When IrLuSn in P-62m, no. 189 is calculated with PBEsol, the heat of formation is -0.83 eV per atom.

When CuRu4Zr5 in P4/mmm, no. 123 is calculated with WC, the mean density of states in a window of roughly ±0.2 eV centred on EF is 0.490 states/eV per atom.

We ran PET-OMat-S (machine-learned potential) on MoO4Sn in I41md, no. 109 (remark: not the ground state) and found that its frequency of the lowest Γ-point optical mode (negative values denote imaginary frequencies) is 123.9 cm^-1.

We ran HSE06 on a (11-20)-oriented surface of C2GeInTi4 in P-6m2, no. 187 (7.7-Å-thick slab) (remark: doubtful: it includes the strain energy of another functional's geometry) and found that its surface energy per unit area is 2.42 J/m².

When CuH4O4P2 in P21/c, no. 14 is calculated with LDA+U, the maximum local spin moment is 0.678 μB.

We ran sX-LDA on ordered Sr0.5Ca2.5IrO6 in P1, no. 1 and found that its magnetic moment is 0.30 μ_B/atom.

We ran PBEsol on a (100)-oriented surface of CaIr2ScTa in I-4m2, no. 119 (8.7-Å-thick slab) and found that its surface energy per unit area is 1.64 J/m².

We ran TASK on a (010)-oriented surface of BrO2SrTl in P21/m, no. 11 (6.5-Å-thick slab) and found that its IP is 5.50 eV.

We ran SevenNet-l3i5 (machine-learned potential) on Cl6IrMgRb in P312, no. 149 and found that its heat of formation is -1.31 eV per atom.

When a neutral Cu-on-Y antisite in Mg3Y3CuGe2 in P-62m (27-atom cell, from the pure elements) is calculated with LDA (remark: doubtful: it includes the strain energy of another functional's geometry), the energy of formation is 3.14 eV.

When gallium substituting for silicon in β-K2SO4-type barium orthosilicate (substitution level 1/4) is calculated with r2SCAN, the total spin magnetic moment of the cell is 1 μB and the maximum local spin moment is 0.325 μB.

We ran WC on the (10-11) surface of Ag2Al3 in R-3m (7.6 Å film) (remark: doubtful: it includes the strain energy of another functional's geometry) and found that its surface energy per unit area is 1.05 J/m².

When FeB-type zirconium monogermanide is calculated with HSEsol, the computed energy band gap is 0.00 eV. As measured, it has a band gap of 0 eV (metallic, no gap).

When neutral interstitial strontium in Ba2Pd9Sr in C2/m, no. 12 (cell size N_atoms = 36) is calculated with HSE06, the mean density of states in a window of roughly ±0.4 eV centred on EF is 0.376 states/eV per atom.

When sulfur substituting for oxygen in gadolinium vanadate (GdVO4) in I41/a, no. 88 (substitution level 1/16) is calculated with PBEsol, the total spin magnetic moment of the cell is 28 μB and the maximum local spin moment is 6.882 μB.

We ran LDA on a freestanding sheet of Ga2Mg2S2Se3 in P-3m1, no. 164 (2 layers thick) and found that its CBM depth below vacuum is 4.45 eV.